Calculations on Gd3Pd4Si4 (Immm) with r²SCAN yield a net magnetization of 0.00 μB/atom. With HSE, we obtain for SrTi4O9 (P4/n) a net magnetization of 0.00 μB/atom. Calculations on ZrNbHgC (P6_3mc) with r²SCAN yield a net magnetization of 0.00 μB/atom. With HSE06+D3, we obtain for Ag2HgGeTe2S2 (C2) a net magnetization of 0.00 μB/atom. Calculations on SrCu2S2 (I4_1/amd) with r²SCAN yield a net magnetization of 0.00 μB/atom. Calculations on BaAu2SiSe4 (C222_1) with r2SCAN+rVV10 yield a net magnetization of 0.00 μB/atom. Calculations on PtZn2Ga (P63/mmc) with r²SCAN yield a net magnetization of 0.00 μB/atom. With r²SCAN, we obtain for Nb2Pd3Se8 (Pbam) a net magnetization of 0.00 μB/atom. With r2SCANh, we obtain for CaGe2O5 (Pbam) a net magnetization of 0.00 μB/atom. Calculations on Pr3AsSe2 (Immm) with r²SCAN (remark: 4f moments left out) yield a net magnetization of 0.00 μB/atom. With r²SCAN, we obtain for CaAg2 (Imma) a net magnetization of 0.00 μB/atom. Calculations on ε-Cu15Si4 with r²SCAN yield a net magnetization of 0.00 μB/atom. Calculations on InAlSeS2 (P6_1) with r2SCAN+rVV10 yield a net magnetization of 0.00 μB/atom. With r²SCAN, we obtain for Ti4Co3 (R-3) a net magnetization of 0.53 μB/atom. Calculations on TiMnSb (P4/nmm) with r²SCAN yield a net magnetization of 0.00 μB/atom. Calculations on SrSe3 (Pc) with r2SCAN+rVV10 yield a net magnetization of 0.00 μB/atom.